Simulation summary

Within DFT (r2SCAN), B2 AuHo is found to have a mean atoms-in-molecules (AIM) basin volume for Ho of 16.2 Å^3 and a mean atoms-in-molecules (AIM) basin volume for Au of 28.6 Å^3.